DFT-HSE06 predicts that TiNb3C2P2 in P3m1 has an average DOS within approximately ±0.2 eV of the Fermi level of 0.223 states/eV per atom.

WC gives InGa3NAs3 in Pm a calculated band gap of 0.00 eV.